Calculated properties

When FeNiB2 in Pmc21 (-0.8% uniaxial strain along [010]) is calculated with DFT (PBEsol), the lattice parameter a is 3.047 Å, the lattice constant b is 3.870 Å, the unit-cell parameter c is 5.193 Å, the mass per unit volume is 7.384 g/cc, the average distance from each atom to its closest neighbor is 1.945 Å and the shortest bond length from B to its first coordination sphere is 1.835 Å.